## β2-UNa2F6
r²SCAN+U results
highest spin moment in any atom-centred sphere: 1.68 Bohr magnetons

## rhombohedral Fe (R-3m)
DFT (r2SCAN) results
ε2^inter(3 eV): 16
ε2^inter(5 eV): 5.7

## Ag3Cl8 (C2/m)
hybrid DFT (HSE06) results
size of the largest magnetic moment inside any silver atomic sphere: 0.38 Bohr magnetons
size of the largest magnetic moment inside any chlorine atomic sphere: 0.23 Bohr magnetons

## trigonal Ir2NiO6 (P321), Ir-193 Mossbauer data
DFT (r2SCAN) results
average isomer shift relative to Ir metal: -0.60 mm/s

## monoclinic NiCaSi4O10 (P2)
hybrid DFT (HSE06) results
calculated direct gap Eg^dir: 4.10 eV

## BaAg2Se2 (I4/mmm)
r²SCAN+rVV10 results
ratio of bulk to shear moduli (K/G): 2.47
vl: 3.55 km/s
speed of sound (transverse waves): 1.82 km/s
vm: 2.04 km/s
Debye temperature: 209 K
minimal lattice thermal conductivity (k_min): 0.47 W/mK

## monoclinic Zn7Au2Pd2 (C2/m)
DFT (r2SCAN) results
ΔHf: -0.25 eV per atom

## tetragonal MoV2O6 (P42/mnm)
hybrid DFT (HSE06) results
calculated band-gap energy: 0.00 eV

## tetragonal Zn11Pr (I41/amd)
DFT (r2SCAN) results
CIE L*: 86
a* value: -2
color parameter b*: -2
chroma (C*ab): 3

## tetragonal PtCo2Ti2 (P4/mbm)
DFT (r2SCAN) results
mean Bader atomic volume of titanium: 9.3 Å^3
mean Bader atomic volume of cobalt: 13.8 Å^3
mean Bader atomic volume of platinum: 20.9 Å^3

## NaLi2AcBi2 (P-3m1)
r²SCAN+rVV10 results
ΔHf: -0.86 eV per atom

## monoclinic C12H10Cl2N2S2 (Cc)
r²SCAN+rVV10 results
average C Bader charge: 0.07 e
average H Bader charge: 0.22 e
average N Bader charge: -1.28 e
average S Bader charge: 0.03 e
average Cl Bader charge: -0.25 e

## anti-Th3P4-type La4Sb3
r²SCAN+rVV10 results
ħω_p (intraband, unscreened): 2.03 eV
energy of the lowest-lying plasmon: 13.82 eV
solar absorptance αs (opaque): 58 %
visible transmittance T_vis at a film thickness of 10 nm: 48 %
interband ε2 averaged over 800–2500 nm: 18

## triclinic CaAg2LiBr6 (P-1)
r²SCAN+rVV10 results
ΔHf: -1.18 eV per atom

## NbSe3 (P21/m)
r²SCAN+rVV10 results
real dielectric function ε1(633 nm): 11
dielectric loss factor ε″ at 633 nm wavelength: 11

## BiCoSe (Pmn21)
DFT (r2SCAN) results
magnitude of the Co spin magnetic moment with spin-orbit coupling: 0.62 Bohr magnetons

## rhombohedral SnZr4Se8 (R-3m)
r²SCAN+rVV10 results
ΔHf: -1.38 eV per atom

## orthorhombic Al2Mg3La (Immm)
DFT (r2SCAN) results
orbital-resolved DOS at EF for La 5d (eV⁻¹ per La atom): 0.53
orbital-resolved DOS at EF for La 4f (eV⁻¹ per La atom): 0.054
orbital-resolved DOS at EF for Al 3p (eV⁻¹ per Al atom): 0.25

## rhombohedral InAg2CsCl6 (R3)
r²SCAN+rVV10 results
average Cs Bader charge: 0.87 e
average Ag Bader charge: 0.62 e
average In Bader charge: 1.73 e
average Cl Bader charge: -0.64 e

## monoclinic PtPd3Hf4 (Pm)
DFT (r2SCAN) results
average Hf Bader charge: 1.70 e
average Pd Bader charge: -1.58 e
average Pt Bader charge: -2.07 e

## MnPd6Cu2 (C2/m)
DFT (r2SCAN) results
mean Bader atomic volume of manganese: 10.7 Å^3
mean Bader atomic volume of palladium: 15.7 Å^3
mean Bader atomic volume of copper: 11.6 Å^3

## cubic PdCa3Sr (Pm-3m)
DFT (r2SCAN) results
ΔHf: -0.31 eV per atom

## rhombohedral VTiSc2O6 (R3)
hybrid DFT (HSE06) results
calculated direct gap Eg^dir: 1.99 eV

## monoclinic MgCuP4O12 (C2/c)
r²SCAN+U results
saturation magnetization: 0.056 T

## orthorhombic Pt2Ru3V3 (Pmmm)
DFT (r2SCAN) results
shear modulus G: 143 GPa
Young's modulus (Y): 362 GPa
Poisson coefficient: 0.26
D_calc: 12.7 g/cm3
B: 255 GPa
universal anisotropy: 0.49

## hexagonal Ga2MnY6 (P-62m)
DFT (r2SCAN) results
ΔHf: -0.32 eV per atom

## CsCdRhBr6 (P312)
r²SCAN+rVV10 results
average Cs Bader charge: 0.87 e
average Cd Bader charge: 1.07 e
average Rh Bader charge: 0.76 e
average Br Bader charge: -0.45 e

## monoclinic AuPd2Mg8 (C2/m)
DFT (r2SCAN) results
DOS at the Fermi level: 0.35 per eV per atom

## orthorhombic FeSrOSe (Cmc21)
DFT (r2SCAN) results
electron effective mass mn* (density of states): 1.3 m_e
NC (300 K): 3.8e+19 cm^-3
energy distance to the next-lowest conduction band with the same spin orientation: 0.21 eV
hole eff. mass: 14 m_e
valence band DOS mass: 20 m_e
effective valence band density of states (300 K): 2.2e+21 cm^-3

## orthorhombic Cu2VO5H (P212121)
DFT (r2SCAN) results
NN O–H separation: 0.97 Å
NN V–O separation: 1.66 Å
NN Cu–O separation: 1.87 Å

## monoclinic RhInSr2O6 (P21/c)
DFT (r2SCAN) results
average rhodium spin moment with its induced spin polarisation included: 2 Bohr magnetons

## orthorhombic Au2AgBa2 (Immm)
DFT (r2SCAN) results
ε2^inter(3 eV): 5.9
ε2^inter(5 eV): 5.0